rhombohedral sodium strontium ruthenium oxide (NaSr3RuO6) [R-3c, #167] by DFT-r2SCAN -> net magnetic moment μ 0.00 Bohr magnetons per atom
cubic intermetallic Sc2MgAl [Fm-3m, #225] by DFT-r2SCAN -> net magnetic moment μ 0.00 Bohr magnetons per atom
orthorhombic thallium tantalum tungsten oxide (TlTaWO6) [Ima2, #46] by DFT-HSE06 -> net magnetic moment μ 0.00 Bohr magnetons per atom
Cs2SeCl6 [Fm-3m] by r2SCAN+rVV10 -> net magnetic moment μ 0.00 Bohr magnetons per atom
monoclinic NH4VHCl2 [P21/m, #11] by DFT-r2SCAN -> net magnetic moment μ 0.00 Bohr magnetons per atom
orthorhombic iridium cadmium boride (Ir2CdB2) [Fddd, #70] by DFT-PBE -> net magnetic moment μ 0.00 Bohr magnetons per atom
monoclinic manganese vanadium fluoride (MnVF5) [C2/c, #15] by DFT-r2SCAN -> net magnetic moment μ 0.00 Bohr magnetons per atom
tetragonal intermetallic Li4Ni5Al11 [I4/m, #87] by DFT-PBE -> net magnetic moment μ 0.00 Bohr magnetons per atom